Calculated properties

Sc3Hf2TiC4 (space group P-3m1) by LDA => average volume per atom 14.2 Å³/atom
Ir4Ga3Al (space group Im-3m) by r2SCAN => density 15.19 g/cm^3, decomposition energy ΔEd (compound minus competing phases) 18 meV atom⁻¹, E_coh 5.65 eV per atom, density of states at the Fermi level 0.27 per eV per atom
W2Ni2Pd3 (space group Immm) by r2SCAN => average volume per atom 13.8 Å³/atom
CdBe3Se4 (space group P21) by HSEsol => theoretical minimum direct energy gap 3.72 eV, density 4.97 g/cm^3, decomposition energy ΔEd (compound minus competing phases) 30 meV atom⁻¹
Sr5La3Ru4Ta4O24(11-1) surface (space group P1) by r2SCAN => γ_surf 1.22 J/m^2
CaCo2Si2 (space group I4/mmm) by r2SCAN => modulus of rigidity (G) 91 GPa, Young's modulus 217 GPa
Zn2BeTe3 (space group Cmc21) by r²SCAN+rVV10 => density 5.55 g/cm^3, decomposition energy ΔEd (compound minus competing phases) 9 meV atom⁻¹, E_coh 2.96 eV per atom
Pd3Ti2Ta2O12 (space group C2/m), (001) surface by r²SCAN+U => γ_surf 1.90 J/m^2
Sn2WO5 (space group C2/m) by PBEsol => density 6.31 g/cm^3, decomposition energy ΔEd (compound minus competing phases) 71 meV atom⁻¹
MoMn2FeSn8 (space group P422) by r2SCAN => net spin moment 0.77 μB per atom
MgSi4O9 (space group P-1) by a learned potential, on a structure that the potential relaxed and DFT didn't => equilibrium volume V0 from ML force field relaxation only (no DFT relaxation) 14.63 Å³/atom, MLIP formation energy (MLIP-relaxed structure, no DFT relaxation) -3.159 eV per atom, machine-learned force field energy above the hull of competing phases (MLFF-optimised geometry, not optimised by DFT) 44 meV atom⁻¹
Mg3Pt3Au2B (space group Pmc21) by r2SCAN => formation enthalpy -0.61 eV per atom
Sr3BrCl5 (space group C2/m) by r²SCAN+U, scaled to measurement => Eem(Mn²⁺) from r²SCAN+U 2.12 eV
Na5IO6 (space group C2/m) by r2SCAN => average volume per atom 12.2 Å³/atom
Rb3SiH3S2 (space group I4cm) by derived from HSE06, and from the study of self-trapping (r²SCAN, with the carrier's self-interaction removed), with any spin-orbit correction => theoretical bandgap with any SOC correction, minus the depth of the hole polaron level 2.60 eV
Co3Be2Si (space group P-3m1) by r2SCAN => average energy of a set of vacancies 2.07 eV
MnFeSi (space group P-62m), (11-21) surface by r2SCAN => γ_surf 1.95 J/m^2
Mg6Sc2O9 (space group P-31m) by r2SCAN => theoretical E_gap 4.77 eV
RbKNaTlF6 (space group P21) by HSEsol => net spin moment 0.00 μB per atom
MgCdBe2Te4 (space group Pc) by HSE06 => theoretical E_gap 2.84 eV
Ta (space group Pnma) by r2SCAN => theoretical E_gap 0.00 eV [expt.: Ta (Im-3m): band gap = 0 eV (a metal, no gap)]
Cs5C16(0001) surface (space group R-3m) by r²SCAN+rVV10 => γ_surf 0.30 J/m^2
Co2TcO4(OH)3 (space group P-3) by r²SCAN+U+rVV10 => bulk elastic modulus 26 GPa
CsCuTe (space group Pmma) by HSEsol => formation enthalpy -0.69 eV per atom